Q: What does GGA-PBE give for alpha-lithium aluminium oxide ([0001] axis strained uniaxially by -0.5%) (remark: without LO-TO splitting)?
A: The ω_max(Γ) is 704 cm^-1.

Task: estimate the GGA-PBE result for In2Ge2O7 [Fd-3m] (-1% biaxial strain in the (110) plane).
Answer: effective mass of electrons 0.18 m_e